{"compound": "OH-terminated amorphous SiO2 (4.1 OH nm⁻²)", "system": "band of the symmetric C-H stretch of CH2 bonded to C and N (2 modes per cell) at the reacting site after the step O-H* + SiMe3(NEt2) → O-SiMe2(NEt2)* + CH4, cell covering 1.5 square nanometres", "method": "DFT-PBEsol", "remark": "one small patch, and a learned potential made the glass; the product may have lower forms", "mean length of the stretching bonds [Å]": 1.108}
{"compound": "clean Mo(110)", "system": "band of the C-C stretch of CH3 bonded to C (mixed with the bend of CH bonded to two C and two Mo; C-C stretch of C bonded to three C and Mo; one mode per cell) at the reacting site after the step Pt(MeCp)Me3 → Pt(MeCp)Me2* + Me*, cell covering 1.1 square nanometres", "method": "r2SCAN+rVV10", "remark": "other bonds also changed, which the equation doesn't show; the product may have lower forms", "mean length of the stretching bonds [Å]": 1.499, "Cartesian force constant between the bond's two atoms (along the bond) [eV/Å²]": 20.2, "share of the named motion in the band [%]": 35}
{"compound": "clean, 2×1-reconstructed (001) face of silicon", "system": "band of the antisymmetric B-H stretch of BH2 bonded to Si and Sn (one mode per cell) at the reacting site after the step BH3(g) → BH2* + H* (at the two atoms of one dimer (bare Si and bare Sn)), cell covering 2.4 square nanometres", "method": "r2SCAN+rVV10", "remark": "the product may have lower forms", "mean length of the stretching bonds [Å]": 1.200, "Cartesian force constant between the bond's two atoms (along the bond) [eV/Å²]": 20.8}
{"compound": "β-Si3N4(0001) with NH2 and NH coverages of 6.0 and 6.0 nm⁻²", "system": "band of the C-H stretch of CH bonded to two C and Ru (the lower in wavenumber of 2 such; 2 modes per cell) at the reacting site after the step Ru(chd)(CO)3 → Ru(chd)(CO)2* + CO (chd = 1,3-cyclohexadiene), cell covering 1.5 square nanometres", "method": "rev-vdW-DF2", "remark": "the product may have lower forms", "mean length of the stretching bonds [Å]": 1.098}
{"compound": "bare Ru(0001)", "system": "band of the C-H stretch of CH bonded to two C, Pt and Ru (4 modes per cell) at the reacting site after the step Pt(MeCp)Me3 → C9H15Pt* + H* (Pt(MeCp)Me3 dissociates at a C-H bond of the ring's methyl), 1.0 nm² cell", "method": "DFT-PBEsol", "remark": "the product may have lower forms", "mean length of the stretching bonds [Å]": 1.095}
{"compound": "hydroxylated monoclinic HfO2(-111), with 2.3 terminal OH and 2.3 bridging OH per nm²", "system": "band of the antisymmetric Hf-O stretch of O bonded to three Hf and Ti (mixed with the Hf-O stretch of O bonded to Hf and Ti; Ti-O stretch of O bonded to three Hf and Ti; one mode per cell) at the reacting site after the step O-H* + TiCl4 → O-TiCl3* + HCl, 1.3 nm² cell", "method": "rev-vdW-DF2", "remark": "the product may have lower forms", "mean length of the stretching bonds [Å]": 2.256}
{"compound": "clean W(110)", "system": "band of the symmetric W-O stretch of O bonded to C and two W (mixed with the Mo-C stretch of C bonded to Mo and O; 2 modes per cell) at the reacting site after the step Mo(CO)6 → Mo(CO)5* + CO*, cell covering 1.1 square nanometres", "method": "rev-vdW-DF2", "remark": "the product may have lower forms", "mean length of the stretching bonds [Å]": 2.137}
{"compound": "OH-terminated amorphous InGaZnO4 (6.9 OH nm⁻²)", "system": "band of the O-H stretch of hydrogen-bonded OH bonded to Ga and In (one mode per cell) at the reacting site before the step O-SiH3* + H2O → O-SiH2(OH)* + H2 (earlier: SiH3(NiPr2) binds at O-H and loses NiPr2 as HNiPr2), cell covering 1.2 square nanometres", "method": "rev-vdW-DF2", "remark": "one small patch, and a learned potential made the glass", "mean length of the stretching bonds [Å]": 0.996}
{"compound": "otherwise clean Si0.25Ge0.75(001)-2×1", "system": "band of the Si-H stretch of SiH bonded to three Ge (one mode per cell) at the reacting site before the step H* + H* → H2(g) (at neighbouring atoms of two dimers in one row (Si-H and Si-H)), cell covering 2.5 square nanometres", "method": "rev-vdW-DF2", "mean length of the stretching bonds [Å]": 1.510}
{"compound": "OH/H-terminated GaAs(110) (one OH on each surface Ga, one H on each surface As)", "system": "band of the Ga-O stretch of OH bonded to Ga (3 modes per cell) at the reacting site after the step O-H* + SiMe3(NMe2) → O-SiMe3* + HNMe2, cell covering 1.4 square nanometres", "method": "rev-vdW-DF2", "remark": "the product may have lower forms", "mean length of the stretching bonds [Å]": 1.839}
{"compound": "bare Ir(111)", "system": "band of the antisymmetric N-C stretch of CH3 bonded to N (the highest in wavenumber of 3 such; one mode per cell) at the reacting site after the step Ti(NMe2)4 → Ti(NMe2)3* + NMe2*, 1.0 nm² cell", "method": "r2SCAN+rVV10", "remark": "the product may have lower forms", "mean length of the stretching bonds [Å]": 1.445, "Cartesian force constant between the bond's two atoms (along the bond) [eV/Å²]": 20.2}
{"compound": "uncovered GaN(10-10)", "system": "band of the antisymmetric N-C stretch of CH3 bonded to N (one mode per cell) at the reacting site after the step SiMe3(NMe2) → SiMe3* + NMe2*, cell covering 1.0 square nanometres", "method": "r2SCAN+rVV10", "remark": "the product may have lower forms", "mean length of the stretching bonds [Å]": 1.446, "Cartesian force constant between the bond's two atoms (along the bond) [eV/Å²]": 20.8}
{"compound": "otherwise H-covered Ge(110)", "system": "band of the Ge-H stretch of GeH bonded to three Ge (one mode per cell) beside the reacting site before the step SiH4(g) → SiH3* + H* (at two bonded surface atoms (bare Ge and bare Ge)), 1.4 nm² cell", "method": "rev-vdW-DF2", "mean length of the stretching bonds [Å]": 1.566}
{"compound": "bare anatase-TiO2(101)", "system": "band of the Mo-O stretch of O bonded to Mo and two Ti (mixed with the symmetric Mo-O stretch of O bonded to Mo and Ti; one mode per cell) at the reacting site after the step MoO2Cl* → MoO2* + Cl* (earlier: MoO2Cl2 dissociates at its bond to Cl), cell covering 1.2 square nanometres", "method": "DFT-PBEsol", "remark": "the product may have lower forms", "mean length of the stretching bonds [Å]": 1.862}
{"compound": "clean Co(0001)", "system": "band of the symmetric Co-O stretch of O bonded to two Co and Mo (one mode per cell) at the reacting site after the step MoO2Cl2 → MoO2Cl* + Cl*, cell covering 0.8 square nanometres", "method": "DFT-PBEsol", "remark": "the product may have lower forms", "mean length of the stretching bonds [Å]": 2.006}